Calculated properties

DFT-HSE06 predicts that a V_Ag^{0} center (8-fold site) in Sr7Pd2Ag2 (Imm2) (33-atom supercell, referenced to the pure elements) (remark: doubtful: it includes the strain energy of another functional's geometry) has a defect formation enthalpy ΔH_f of 0.63 eV.
r2SCAN+rVV10 predicts that a (110)-oriented Cs2NaFeCl6 double perovskite surface (Fm-3m) (14.5 Å thick) has an ionization potential of 6.65 eV.
DFT-PBEsol gives a Rh_Ir center in W2Ir3Co3 (P-6m2) (Rh doping level: 11.1%) an average DOS within approximately ±0.4 eV of the Fermi level of 0.749 states/eV per atom, a degree of spin polarisation around E_F of 2.87 %, a total spin moment m_s of the cell of 4.075 μ_B and a maximum spin magnetic moment on a single atom of 0.538 μ_B.
DFT-r2SCAN gives a (110)-oriented MgZrPdAg surface (F-43m) (9.3 Å thick) an E_surf of 1.32 J/m^2.
rev-vdW-DF2 predicts that a Bi_Sn center in AuSn2 (C2/c) (substitution level 1/16) has an average DOS within approximately ±0.4 eV of the Fermi level of 0.451 states/eV per atom.
optB88-vdW predicts that the (001) surface of SiGe (C2/m) (13.4 Å film, hydrogen-capped) (remark: doubtful: the cell's symmetry or starting geometry may have kept it from a lower structure) has an E_vac − E_CBM of 3.70 eV.
SevenNet-0 (machine-learned potential) gives InGa2AlP2As2 (Fmm2) a v_t (polycrystal) of 2.588 km/s and a Debye temperature derived from elastic moduli of 301.3 K.
DFT-r2SCAN predicts that SrNiAl2 (R3m) has an E_form of -0.38 eV per atom.
DFT (LDA) predicts that a (010)-oriented Li2TaO3 surface (C2/m) (4.4 Å thick) has an ionization potential of 4.68 eV.
PET-MAD-S 1.6 (machine-learned potential) gives BaSrAu2Sn2 (Imm2) (remark: doubtful: the cell and its end members may not have kept one structure) an E_mix (ref. BaAuSn and SrAuSn, both P63/mmc) of 8.868 meV per atom.
DFT-HSE06 gives a sheet of Ag2TcBr6 (R-3) (1 layer) (remark: doubtful: the cells may be in different spin or electronic states, so their differences needn't come from the stated change) a work function φ of 6.51 eV.
DFT-r2SCAN predicts that In5Ga3P6As2 (Pm) has an a of 7.091 Å, a b-axis lattice constant of 4.089 Å and a c of 13.62 Å.
DFT-r2SCAN predicts that a Zr_Ba center (next to 4 Al and 8 Ga) in Ba2Ga3Al (Fmmm) (substitution level 1/8) has an average DOS within approximately ±0.4 eV of the Fermi level of 0.562 states/eV per atom.
DFT-PBEsol gives LiBa2AgP2 (P-6m2) a lowest zone-center optical phonon frequency (negative if imaginary) of 67.31 cm^-1.
PBEsol+SOC gives a Bi_Te center in Cd2HgS2Te (I-4m2) (substitution level 1/5) (remark: doubtful: the moment doesn't fit the electron count, so bands are partly filled on this k-mesh) a total spin moment m_s of the cell of 0.708 μ_B, a maximum spin magnetic moment on a single atom of 0.158 μ_B and a largest absolute orbital contribution to an atom's magnetic moment of 0.121 μ_B.
DFT-PBEsol gives a (11-20)-oriented Ti4CrAlC2 surface (P-6m2) (6.0 Å thick) (remark: doubtful) a calculated band gap E_g of 0.00 eV.
DFT-r2SCAN predicts that a (11-20)-oriented Sc2AuGa3 surface (P3m1) (10.8 Å thick) has a work function φ of 4.32 eV.
DFT-r2SCAN gives MgLaSn (I4/mmm) an a of 4.581 Å, a c of 16.58 Å, a crystallographic density D_x of 5.383 g cm⁻³, an average nearest-neighbor distance of 3.189 Å and a smallest interatomic separation of 3.138 Å.
DFT-HSE06 predicts that a Se_Zn center in kesterite Cu2ZnSnS4 (substitution level 1/4) has a calculated largest eigenvalue gap in the neighborhood of the Fermi level of 1.368 eV and a calculated electronic gap between occupied and empty levels of 1.368 eV.
DFT-r2SCAN predicts that a slab model of the (001) surface of MgScPt (thickness ≈ 8 Å, indices referred to the ordered cell) has a work function φ of 3.40 eV.
r2SCAN+D3(BJ) predicts that Ga5PAs4 (I-4m2) has a hole eff. mass (directional harmonic avg.) of 0.150 m_e.
optPBE-vdW gives a neutral Ru vacancy (next to 7 Al, 1 P and 6 Ru) in Ru6Al5P (Immm) (24-atom cell, from the pure elements) (remark: doubtful: it includes the strain energy of another functional's geometry) a defect formation enthalpy ΔH_f of 1.46 eV.
HSE03 predicts that Nb5Pt (P-1) has an atomic volume of 17.3 Å³/atom.
WC predicts that a V_Rb^{0} center in RbMgBO3 (P213) (24-atom simulation cell) has a total spin moment m_s of the cell of 1 μ_B and a maximum spin magnetic moment on a single atom of 0.074 μ_B.